When Bi on Si's site next to Te on Si's site in diamond cubic Si (space group Fd-3m) (charge 0, spin 1/2, about C3v symmetry, nucleus: Si with 3 Si at 2.33 to 2.34 Å and 1 Te at 2.58 Å, with the most spin, mean of 3 alike) is calculated with HSE06 (remark: probably depends on the cell's size; the isotropic part lacks core polarization), the ²⁹Si isotropic hyperfine coupling constant is -11.1 MHz and the A_dip(²⁹Si) (A∥ = A_iso + 2A_dip) is -9.74 MHz.
When a chlorine-for-carbon substitution paired with a vanadium-for-silicon substitution in 4H-silicon carbide (4H polytype, charge -1, spin 3/2, on the hexagonal site of C and the hexagonal site of Si, about Cs symmetry, nucleus: Si with 4 C at 1.84 to 1.91 Å, 2.78 Å from the atom with the most spin) is calculated with DD-PBE0 on HSE06 geometries (remark: the isotropic part lacks core polarization), the ²⁹Si isotropic hyperfine coupling constant is -9.97 MHz and the A_dip(²⁹Si) (A∥ = A_iso + 2A_dip) is 0.79 MHz.
When the nitrogen-sulfur pair (N(O)–S(O)) in quartz (silicon dioxide) (space group P3221, no. 154) (charge 0, spin 1/2, about C1 symmetry, nucleus: Si with 3 O at 1.61 to 1.62 Å and 1 N at 1.69 Å, 1.69 Å from the atom with the most spin) is calculated with DD-PBE0 on HSE06 geometries (remark: the isotropic part lacks core polarization), the ²⁹Si isotropic hyperfine coupling constant is 40.4 MHz and the A_dip(²⁹Si) (A∥ = A_iso + 2A_dip) is -0.84 MHz.
We ran HSE06 on the manganese interstitial in zinc-blende Si0.5Ge0.5 (an ordered alloy, charge 0, spin 3/2, about C3v symmetry, nucleus: Si with 4 Ge at 2.38 to 2.40 Å, 4.64 Å from the atom with the most spin, mean of 3 alike) (remark: the ground state is unsure; the isotropic part lacks core polarization) and found that its ²⁹Si isotropic hyperfine coupling constant is -3.50 MHz and its A_dip(²⁹Si) (A∥ = A_iso + 2A_dip) is -0.41 MHz.
When a rhodium-for-silicon substitution in β-silicon nitride (charge 0, spin 1/2, about Cs symmetry, nucleus: Si with 4 N at 1.71 to 1.72 Å, 3.11 Å from the atom with the most spin) is calculated with PBEsol on HSE06 geometries (remark: the isotropic part lacks core polarization), the ²⁹Si isotropic hyperfine coupling constant is -11.9 MHz and the A_dip(²⁹Si) (A∥ = A_iso + 2A_dip) is -1.66 MHz.
When the boron-vacancy pair (B(Si)–Vac(O)) in hafnium orthosilicate (HfSiO4) (space group I41/amd, no. 141) (charge 0, spin 1/2, about Cs symmetry, nucleus: Si with 4 O at 1.62 to 1.63 Å, 3.6 Å from the atom with the most spin) is calculated with r²SCAN on HSE06 geometries (remark: the isotropic part lacks core polarization), the ²⁹Si isotropic hyperfine coupling constant is -13.2 MHz and the A_dip(²⁹Si) (A∥ = A_iso + 2A_dip) is -0.73 MHz.